- orthorhombic Y₂Rh₃PdGa₄ (space group C222, orthorhombic), Zr-on-Y substitution (Zr_{Y}), 1/6 substitution: hybrid DFT (HSE06) (remark: doubtful: it includes the strain energy of another functional's geometry) ΔE_sub 1.13 eV
- hexagonal Sb₂Te, Nb-on-Sb substitution (Nb_{Sb}) (site 3 of 3), 1/24 substitution: rVV10 ΔE_sub 2.33 eV
- monoclinic antimony telluroiodide (SbTeI) (space group C2/m, monoclinic), Br-on-Te substitution (Br_{Te}), 1/12 substitution: r²SCAN+D3(BJ) (remark: doubtful) ΔE_sub 0.04 eV
- tetragonal Ti₃IrCo₂ (space group P4/mmm, tetragonal), Pd-on-Co substitution (Pd_{Co}), 1/8 substitution: DFT (r2SCAN) (remark: doubtful) ΔE_sub 0.29 eV
- trigonal ordered InTe₀.₅Se₀.₃₇₅S₀.₁₂₅ (space group P3m1, trigonal), Sb-on-Te substitution (Sb_{Te}) (site 1 of 4), 1/12 substitution: MACE-MPA-0+D3(BJ) (machine-learned potential) ΔE_sub 0.96 eV
- kesterite CZTSe, Pd-on-Sn substitution (Pd_{Sn}), 1/4 substitution: LAK (remark: doubtful: it includes the strain energy of another functional's geometry) ΔE_sub 1.34 eV
- monoclinic KFeTi₂O₆ (space group C2/c, monoclinic), S-on-O substitution (S_{O}) (site 3 of 3), 1/24 substitution: DFT (r2SCAN) (remark: not the ground state) ΔE_sub 2.92 eV
- tetragonal NaTaN₂ (space group I-42d, tetragonal), O-on-N substitution (O_{N}), 1/16 substitution: hybrid DFT (HSE06) (remark: doubtful: it includes the strain energy of another functional's geometry) ΔE_sub -1.23 eV
- tetragonal Cu₂MnSiSe₄ (space group I-42m, tetragonal), B-on-Si substitution (B_{Si}), 1/4 substitution: r²SCAN+rVV10 ΔE_sub 1.10 eV
- SnZnS₂, Cu-on-Zn substitution (Cu_{Zn}) in a sheet, 1/8 substitution: hybrid DFT (HSE06) ΔE_sub 1.56 eV
- monoclinic CaTiGe₂O₇ (space group C2, monoclinic), F-on-O substitution (F_{O}) (site 2 of 4), 1/21 substitution: r²SCAN+D3(BJ)-ATM (remark: doubtful: it includes the strain energy of another functional's geometry) ΔE_sub 0.53 eV
- monoclinic CsLiMgS₂ (space group C2/m, monoclinic), Br-on-S substitution (Br_{S}) (5-fold site), 1/12 substitution: r²SCAN+rVV10 (remark: doubtful) ΔE_sub 1.96 eV
- rhombohedral Au₇In₆Sn₂ (space group R3, rhombohedral), Zn-on-In substitution (Zn_{In}) (11-fold site), 1/12 substitution: DFT (PBEsol) ΔE_sub -0.05 eV
- monoclinic ordered MgSiP₀.₅As₁.₅ (space group C2, monoclinic), Ge-on-P substitution (Ge_{P}), 1/4 substitution: SevenNet-0 (machine-learned potential) ΔE_sub 1.32 eV
- TaS2H (space group R3m), Se substituting for S (site 1 of 2), 1 in 14: DFT (LDA) (remark: doubtful: it includes the strain energy of another functional's geometry) ΔE_sub 0.47 eV
- La2PdCu3As4 (space group C222), Li substituting for Cu (4-fold site), 1 in 9: hybrid DFT (HSE06) ΔE_sub -0.95 eV